We ran r2SCAN meta-GGA on Hf₂AuC [R-3m] and found that its energy of formation is -0.8 eV/atom.
When Zn₄MnTe₅ [P3m1] is calculated with r2SCAN+rVV10, the mean electron mass is 4.50 m_e.
We ran r2SCAN meta-GGA on Pb₂GdAl₃O₈ [Pn-3m] and found that its bulk over shear modulus is 2.12, its longitudinal sound speed is 5.37 km/s, its transverse sound speed is 2.89 km/s, its mean sound speed is 3.23 km/s, its Debye temperature is 388 K and its minimum lattice thermal conductivity is 1.0 W/(m K).
We ran r2SCAN meta-GGA on Cs2Au2Tl [C2/c] and found that its reflectance (450 nm) is 41 %, its reflectance (550 nm) is 45 %, its reflectance (633 nm) is 40 % and its reflectance (650 nm) is 39 %.
We ran r2SCAN meta-GGA on Pt₂TiIn [Pmmn] and found that its interband ε2 (0.5 eV) is 40, its interband ε2 (0.75 eV) is 38, its interband ε2 (1 eV) is 30, its interband ε2 (1.25 eV) is 28, its interband ε2 (1.5 eV) is 28 and its interband ε2 (2 eV) is 19.
We ran r2SCAN meta-GGA on Y₃CuAl₃Sn₂ [P-62m] and found that its wavelength (dip in reflectance) is 420 nm and its reflectance (dip in reflectance) is 49 %.
When CsAsIF₃ [C2/m] is calculated with r2SCAN meta-GGA, the distance to the next valence band is 0.47 eV.
We ran r2SCAN+rVV10 on EuYbInS₄ [Pnma] and found that its nearest neighbours (In–S) is 2.42 Å, its nearest neighbours (Yb–S) is 2.74 Å and its nearest neighbours (Eu–S) is 2.84 Å.
When LaPtGaAl2 [I4mm] is calculated with r2SCAN meta-GGA, the field gradient Vzz (La) is 8.11 ×10²¹ V/m², the field gradient's asymmetry (La) is 0.00, the quadrupole coupling size (La) is 40.4 MHz, the highest NQR line (La) is 8.65 MHz, the field gradient Vzz (Ga) is -0.76 ×10²¹ V/m² and the field gradient's asymmetry (Ga) is 0.00.
We ran r2SCAN meta-GGA on copper magnesium tin selenide (Cu₂MgSnSe₄) [Pmn2₁] and found that its hole mass (along a) is 0.42 m_e, its hole mass (along c) is 1.9 m_e and its hole mass (along b) is 2.5 m_e.
When InVSbO₆ [C2/c] is calculated with r2SCAN+U, the electrons per atom (filled shells, Sb 5s) is 0.7, the band centre from the valence band top (filled shells, Sb 5s) is -8.84 eV, the electrons per atom (filled shells, Sb 5p) is 1.0, the band centre from the valence band top (filled shells, Sb 5p) is -5.66 eV, the electrons per atom (filled shells, O 2p) is 4.9 and the band centre from the valence band top (filled shells, O 2p) is -3.55 eV.
When LiZnInF₆ [P4₂nm] is calculated with r2SCAN meta-GGA, the energy of formation is -2.8 eV/atom.